| Formula | Space group | Theory | Calculated E_g (direct) [eV] |
|---|---|---|---|
| orthorhombic InTaO4 (indium orthotantalate) | No. 30 | r²SCAN | 4.132 |